Calculated properties

When Re replacing Ge (Re$_{\mathrm{Ge}}$) in zinc-blende Ge$_{0.5}$Si$_{0.5}$ (ordered model, charge -1) is calculated with PBEsol (partly with r²SCAN force constants) + T-matrix (remark: not checked against measurements; the real, disordered material conducts heat much less well), the resonant phonon-scattering frequency is 2.0 THz.